Computed values

SCAN run on CoNi3Si8 in Pm-3m, neutral silicon vacancy (VSi), 24-atom supercell, elemental reference states (remark: doubtful: it includes the strain energy of another functional's geometry) finished: formation enthalpy = 1.70 eV
LAK run on fluorite-type SrCl2 in Fm-3m, neutral chlorine vacancy (VCl), 24-atom host supercell, Sr-rich regime (remark: doubtful: it includes the strain energy of another functional's geometry) finished: formation enthalpy = 0.51 eV
PBE+rVV10L run on δ-HfN, neutral hafnium vacancy (VHf), 32-atom host supercell, N-rich regime (remark: doubtful: it includes the strain energy of another functional's geometry) finished: formation enthalpy = -1.48 eV
AM05 run on MgO in Fm-3m, neutral oxygen interstitial (O(i)), 54-atom host supercell, Mg-rich regime (remark: doubtful: it includes the strain energy of another functional's geometry) finished: formation enthalpy = 8.43 eV
SevenNet-l3i5 (machine-learned potential) run on BP in P-6m2, neutral O interstitial, 36-atom cell, P-rich (remark: doubtful: it includes the strain energy of another functional's geometry) finished: formation enthalpy = -1.91 eV
DFT (PBE) run on HfTi3Si4 in Pm, neutral silicon vacancy (VSi) (site 1 of 4), 32-atom supercell, elemental reference states (remark: doubtful: it includes the strain energy of another functional's geometry) finished: formation enthalpy = 2.58 eV
MACE-MPA-0 (machine-learned potential) run on WMoN2 in P3m1, neutral W vacancy (site 1 of 2), 32-atom cell, from the pure elements finished: formation enthalpy = -0.10 eV
DFT (PBE) run on Zr4WC5 in R-3m, neutral zirconium interstitial (Zr(i)), 30-atom supercell, elemental reference states finished: formation enthalpy = 6.58 eV
LAK run on ZrNi4Zn in F-43m, neutral antisite zirconium on the zinc sublattice (ZrZn), 24-atom supercell, elemental reference states (remark: doubtful: it includes the strain energy of another functional's geometry) finished: formation enthalpy = 0.59 eV
DFT (PBEsol) run on MoSi3C4 in P3m1, neutral C vacancy (site 3 of 4), 32-atom cell, from the pure elements finished: formation enthalpy = 1.38 eV
DFT (PBE) run on Al2AsP in P3m1, neutral Li interstitial, 36-atom cell, from the pure elements finished: formation enthalpy = 0.59 eV
PET-OMat-S (machine-learned potential) run on ScGaAlN3 in P3m1, neutral Ga-on-Sc antisite, 24-atom cell, from the pure elements finished: formation enthalpy = 3.71 eV
PET-MAD-S 1.6 (machine-learned potential) run on HfZrC2 in P4/mmm, neutral zirconium vacancy (VZr), 32-atom supercell, elemental reference states finished: formation enthalpy = 9.01 eV
PET-OMat-S (machine-learned potential) run on TaNbAl6 in C2/m, neutral antisite tantalum on the aluminum sublattice (TaAl) (next to 8 Al, 3 Nb and 1 Ta), 24-atom supercell, elemental reference states finished: formation enthalpy = 1.38 eV
DFT (PBE) run on HfSnS3Se in P3m1, neutral sulfur vacancy (VS) (site 1 of 3), 24-atom supercell, elemental reference states (remark: doubtful: it includes the strain energy of another functional's geometry) finished: formation enthalpy = 1.41 eV
DFT (PBE) run on CoCuSi4 in R-3m, neutral Cu-on-Si antisite (10-fold site), 24-atom cell, from the pure elements finished: formation enthalpy = 0.44 eV
r2SCAN meta-GGA run on α-Ta2C in P-3m1, neutral C vacancy, under -1.5% of biaxial strain in the (0001) plane, 27-atom cell, C-rich (remark: doubtful: it includes the strain energy of another functional's geometry) finished: formation enthalpy = 3.09 eV
MACE-MPA-0 (machine-learned potential) run on GaAl3O6 in R3, neutral lithium interstitial (Li(i)), 40-atom supercell, elemental reference states finished: formation enthalpy = 0.31 eV
r2SCAN+rVV10 run on YIr2Si2 in I4/mmm, neutral Si-on-Ir antisite, 25-atom cell, from the pure elements finished: formation enthalpy = 2.74 eV
PET-OMat-S (machine-learned potential) run on CaHfCd6 in P4/mmm, neutral Hf vacancy, 32-atom cell, from the pure elements finished: formation enthalpy = 0.50 eV
DFT-LDA run on BeAgGaS3 in P-1, neutral Be-on-Ag antisite, 36-atom cell, from the pure elements finished: formation enthalpy = -0.55 eV
r2SCAN meta-GGA run on Si3C2Ge in P21, neutral germanium vacancy (VGe), 24-atom supercell, elemental reference states finished: formation enthalpy = 1.56 eV
r2SCAN+D3(BJ) run on In2SbAs in P-4m2, neutral arsenic vacancy (VAs), 32-atom supercell, elemental reference states (remark: doubtful: it includes the strain energy of another functional's geometry) finished: formation enthalpy = 2.64 eV
DFT-LDA run on MoIr3 in Pm-3m, neutral O interstitial, 32-atom cell, Ir-rich (remark: doubtful: it includes the strain energy of another functional's geometry) finished: formation enthalpy = 0.99 eV
r2SCAN meta-GGA run on TaNb2CN2 in P3m1, neutral tantalum vacancy (VTa), 24-atom supercell, elemental reference states finished: formation enthalpy = 4.09 eV
r2SCAN meta-GGA run on Ti2N2O in Cmc21, neutral nitrogen vacancy (VN), 30-atom supercell, elemental reference states (remark: doubtful: it includes the strain energy of another functional's geometry) finished: formation enthalpy = 4.27 eV
r2SCAN meta-GGA run on 4H-SnS2, neutral sulfur vacancy (VS) (site 1 of 2), 24-atom host supercell, S-rich regime (remark: doubtful: it includes the strain energy of another functional's geometry) finished: formation enthalpy = 1.86 eV
DFT (PBEsol) run on Ti2CuAl in P4/mmm, neutral copper vacancy (VCu), 32-atom supercell, elemental reference states finished: formation enthalpy = 1.78 eV
MACE-MPA-0 (machine-learned potential) run on CdBe3SSe3 in R3m, neutral antisite selenium on the sulfur sublattice (SeS), 32-atom supercell, elemental reference states finished: formation enthalpy = 0.37 eV
RPBE run on Ti8C5 in R-3m, neutral N interstitial, 26-atom cell, Ti-rich (remark: doubtful: it includes the strain energy of another functional's geometry) finished: formation enthalpy = -3.18 eV
DFT-LDA run on SiGe in P3m1, neutral germanium vacancy (VGe), 36-atom host supercell, Si-rich regime (remark: doubtful) finished: formation enthalpy = 3.10 eV
MACE-MPA-0+D3(BJ) (machine-learned potential) run on Cu2InGaO4 in P-3m1, neutral copper vacancy (VCu), 32-atom supercell, elemental reference states finished: formation enthalpy = 0.83 eV